According to HSE, Mg5Zn in R32 (remark: doubtful) has an electronic DOS in a window of about ±0.4 eV centered on the Fermi energy of 0.279 states/eV per atom.

According to GGA-PBEsol, tetragonal TiCoNi6 in P4/mmm, #123 has an electronic DOS in a window of about ±0.4 eV centered on the Fermi energy of 1.135 states/eV per atom, a spin polarization near the Fermi level of -54.47 %, a maximum local spin moment of 1.816 μ_B, a MCA energy (positive for easy-axis anisotropy) of -0.043 meV per atom, a volumetric magnetocrystalline anisotropy Kmc (positive for easy axis, negative for easy plane) of -0.642 MJ/m³ and an orbital magnetic moment μL of the most magnetic species of 0.128 μ_B.

According to vdW-DF-C09, F at the O position in tetragonal Sc2Ti2Sn2O in I4/mmm, #139 (1 out of 5) has an electronic DOS in a window of about ±0.4 eV centered on the Fermi energy of 0.893 states/eV per atom.

At the HSE12 level, a neutral Ta vacancy (site 3 of 5) in trigonal Ta5VC3 in P3m1, #156 (36-site supercell) shows an electronic DOS in a window of about ±0.4 eV centered on the Fermi energy of 0.221 states/eV per atom.

According to r²SCAN, Nb at the Hf position (14-fold site) in trigonal Hf6CoP2 in P31m, #157 (1 out of 18) has an electronic DOS in a window of about ±0.4 eV centered on the Fermi energy of 0.635 states/eV per atom.

According to SOGGA, Ga at the Zn position (site 3 of 3) in monoclinic YZn12 in C2/m, #12 (1 out of 24) has an electronic DOS in a window of about ±0.4 eV centered on the Fermi energy of 0.214 states/eV per atom.

According to GGA-PBEsol, trigonal Sr2CaAg3 in P-3m1, #164 has an electronic DOS in a window of about ±0.4 eV centered on the Fermi energy of 0.694 states/eV per atom, a polycrystalline shear modulus in the Voigt-Reuss-Hill approximation of 16.88 GPa, an aggregate Young's modulus Y (VRH) of 43.72 GPa, an elastic tensor component C11 of 58.80 GPa, an elastic tensor component C12 of 23.86 GPa and an elastic tensor component C13 of 23.44 GPa.

According to DFT-LDA, orthorhombic Mo3VS4Te4 in Imm2, #44 has an electronic DOS in a window of about ±0.4 eV centered on the Fermi energy of 0.425 states/eV per atom.

According to optB88-vdW, rhombohedral Y8PtSe3S4 in R-3m, #166 has an electronic DOS in a window of about ±0.4 eV centered on the Fermi energy of 0.471 states/eV per atom.

At the HSE level, a neutral Mg interstitial in Mg5Y3 in Cmmm (32-atom cell) shows an electronic DOS in a window of about ±0.4 eV centered on the Fermi energy of 0.591 states/eV per atom.

At the r²SCAN level, Ba at the Sr position (site 3 of 3) in tetragonal Sr7Bi3O2 in I4/mmm, #139 (1 out of 14) shows an electronic DOS in a window of about ±0.4 eV centered on the Fermi energy of 0.418 states/eV per atom.

At the HISS level, O substituting for N (site 1 of 7) in Hf3Ti4N7 in R3m (14.3% O) shows an electronic DOS in a window of about ±0.4 eV centered on the Fermi energy of 0.319 states/eV per atom.

According to BEEF-vdW, a neutral Ca vacancy in tetragonal Ca2Zn4Ga3Si in P-4m2, #115 (30-site supercell) (remark: doubtful) has an electronic DOS in a window of about ±0.4 eV centered on the Fermi energy of 0.349 states/eV per atom.

At the HISS level, La substituting for Sr (15-fold site) in Sr3Ir2Ga4 in C2/m (1 in 12) shows an electronic DOS in a window of about ±0.4 eV centered on the Fermi energy of 0.456 states/eV per atom.

According to r2SCAN+SOC, Ti at the Au position in cubic AuIn2 in Fm-3m, #225 (1 out of 8) has an electronic DOS in a window of about ±0.4 eV centered on the Fermi energy of 0.409 states/eV per atom.

At the r²SCAN level, a neutral native Zr interstitial in tetragonal Zr2Cu2GeSiP2 in P-4m2, #115 (32-site supercell) shows an electronic DOS in a window of about ±0.4 eV centered on the Fermi energy of 0.264 states/eV per atom.

At the HSE level, Mo at the vanadium position in A15 V3Ge (x_Mo = 4.17%) shows an electronic DOS in a window of about ±0.4 eV centered on the Fermi energy of 0.839 states/eV per atom.

At the SOGGA11 level, a neutral Pd vacancy in tetragonal FePd2Cu in P4/mmm, #123 (32-site supercell) shows an electronic DOS in a window of about ±0.4 eV centered on the Fermi energy of 0.784 states/eV per atom, a spin polarization near the Fermi level of -43.88 %, a total spin moment per cell of 27.25 μ_B and a maximum local spin moment of 2.941 μ_B.

According to HSE, Sn at the In position in tetragonal Nb2Ir2In in P4/mbm, #127 (1 out of 6) has an electronic DOS in a window of about ±0.4 eV centered on the Fermi energy of 0.404 states/eV per atom.

According to HISS, a neutral Pt vacancy (next to 2 S, 2 Se and 2 Te) in triclinic Pt5S4Se3Te3 in P1, #1 (30-site supercell) (remark: doubtful: the cell, or its vacuum, may be too small for this result) has an electronic DOS in a window of about ±0.4 eV centered on the Fermi energy of 0.110 states/eV per atom.

According to r²SCAN, monoclinic Ag2Au3Sn in C2, #5 has an electronic DOS in a window of about ±0.4 eV centered on the Fermi energy of 0.285 states/eV per atom and an enthalpy of mixing ΔH_mix from the C2/m end members Ag5Sn and Au5Sn of -44.85 meV per atom.

According to HSE, a neutral Ti vacancy (next to 4 Ni, 6 Si and 2 Ti) in HfTi3Ni3Si5 in Pm (24-atom cell) has an electronic DOS in a window of about ±0.4 eV centered on the Fermi energy of 0.425 states/eV per atom.

According to optB88-vdW, tetragonal Sr2PtZn3Ga4 in P-4m2, #115 has an electronic DOS in a window of about ±0.4 eV centered on the Fermi energy of 0.444 states/eV per atom.

At the GGA-PBEsol level, Al at the As position in cubic Fe3As in Pm-3n, #223 (1 out of 8) shows an electronic DOS in a window of about ±0.4 eV centered on the Fermi energy of 0.693 states/eV per atom, a spin polarization near the Fermi level of -25.85 % and a maximum local spin moment of 2.297 μ_B.

According to GGA-PBEsol, triclinic La8AuZn2 in P-1, #2 has an electronic DOS in a window of about ±0.4 eV centered on the Fermi energy of 1.133 states/eV per atom.

At the DFT-LDA level, monoclinic InB4Sb5 in Cm, #8 shows an electronic DOS in a window of about ±0.4 eV centered on the Fermi energy of 0.156 states/eV per atom.

According to DFT-LDA, a neutral Sn interstitial in CaLaInSn in F-43m (32-atom cell) has an electronic DOS in a window of about ±0.4 eV centered on the Fermi energy of 0.645 states/eV per atom.

According to r²SCAN, neutral Mo on the Ti site (next to 4 Mo, 1 Ni and 9 Ti) in tetragonal Ti4MoNi in P4/mmm, #123 (24-site supercell) has an electronic DOS in a window of about ±0.4 eV centered on the Fermi energy of 1.231 states/eV per atom.

At the r²SCAN level, Cd at the Ga position in tetragonal Sc5Ru4Ga in P4/mmm, #123 (1 out of 4) shows an electronic DOS in a window of about ±0.4 eV centered on the Fermi energy of 0.639 states/eV per atom.

According to rev-vdW-DF2, a neutral vanadium vacancy in tetragonal TiVAl2 in P4/mmm, #123 (36-site supercell) has an electronic DOS in a window of about ±0.4 eV centered on the Fermi energy of 0.798 states/eV per atom.

According to revTPSS, cubic ScPdNi4 in F-43m, #216 has an electronic DOS in a window of about ±0.4 eV centered on the Fermi energy of 1.259 states/eV per atom.

At the r2SCAN+rVV10 level, Ag at the Mg position in rhombohedral Mg2In3MnS8 in R-3m, #166 (1 out of 4) shows an electronic DOS in a window of about ±0.4 eV centered on the Fermi energy of 0.135 states/eV per atom, a spin polarization near the Fermi level of 76.13 %, a total spin moment per cell of 7 μ_B and a maximum local spin moment of 3.876 μ_B.